Crystal; System; Method; Calculated smallest direct gap [eV]; expt.
2H-WSe₂; +2% isotropic strain within the (0001) plane; optB88-vdW; 1.230; unstrained WSe2 (2H, P63/mmc): smallest direct gap = 1.71 eV (77 K, A exciton transition energy, exciton binding not added)